crystal & space group & functional & result \\
\hline
Mo3ZrN6 & P6_3/mcm, #193 & DFT-r2SCAN & density 6.52 g/cm³; cohesive energy 5.90 eV/atom; states at Fermi level 0.27 per eV per atom \\
InW8V & P4/nmm, #129 & DFT-r2SCAN & density 16.39 g/cm³; energy above competing phases 37 meV/atom; cohesive energy 7.09 eV/atom; states at Fermi level 0.37 per eV per atom \\
In2Zn3O6 & P2_1/m, #11 & DFT-r2SCAN & density 6.29 g/cm³; energy above competing phases 40 meV/atom; cohesive energy 4.08 eV/atom \\
Sn2Ti2HfC2 & R-3m, #166 & DFT-r2SCAN & density 8.14 g/cm³; cohesive energy 6.05 eV/atom; states at Fermi level 0.306 per eV per atom \\